Simulation summary

Calculations on MgSe(100) [Fm3̄m] deposited on KPrTe₂(0001) [R3̄m] with r2SCAN+rVV10 with HSE06 band edges (remark: 4f levels left out) yield a ΔE_v (MgSe relative to KPrTe₂) of -2.59 eV and a ΔE_c (MgSe relative to KPrTe₂) of -1.66 eV.

Calculations on TmNiSb(110) [F4̄3m] deposited on CuGaS₂(110) [I4̄2d] with r2SCAN+rVV10 with HSE06 band edges (remark: 4f levels left out) yield a ΔE_v (TmNiSb relative to CuGaS₂) of 0.928 eV and a ΔE_c (TmNiSb relative to CuGaS₂) of -0.873 eV.

With r2SCAN+rVV10 with HSE06 band edges, we obtain for Ba₃In₂O₆(001) [I4/mmm] deposited on Si(100) [Fd3̄m] a ΔE_v (Ba₃In₂O₆ relative to Si) of -1.34 eV and a ΔE_c (Ba₃In₂O₆ relative to Si) of -0.339 eV.

With r2SCAN+rVV10 with HSE06 band edges, we obtain for TiO₂(110) [P4₂/mnm] deposited on MgF₂(110) [P4₂/mnm], coincidence cell 4 a ΔE_v (TiO₂ relative to MgF₂) of 3.27 eV and a ΔE_c (TiO₂ relative to MgF₂) of -2.99 eV.

Calculations on Sb₂Se₃(100) [Pnma] deposited on Si(100) [Fd3̄m] with r2SCAN+rVV10 with HSE06 band edges yield a ΔE_v (Sb₂Se₃ relative to Si) of 0.159 eV and a ΔE_c (Sb₂Se₃ relative to Si) of 0.384 eV.

With r2SCAN+rVV10 with HSE06 band edges, we obtain for NiF₂(101) [P4₂/mnm] deposited on GeSe(100) [Pnma] a ΔE_v (NiF₂ relative to GeSe) of -3.50 eV and a ΔE_c (NiF₂ relative to GeSe) of 1.15 eV.

With r2SCAN+rVV10 with HSE06 band edges, we obtain for Ba₃W₂O₉(112̄0) [R3̄c] deposited on TiO₂(100) [P4₂/mnm] a ΔE_v (Ba₃W₂O₉ relative to TiO₂) of 0.631 eV and a ΔE_c (Ba₃W₂O₉ relative to TiO₂) of 2.18 eV.

Calculations on Pnma Na2S5(110) on F-43m GaAs(100), fit 2 with r2SCAN+rVV10 with HSE06 band edges yield a ΔE_v (Na₂S₅ relative to GaAs) of -1.08 eV and a ΔE_c (Na₂S₅ relative to GaAs) of 0.394 eV.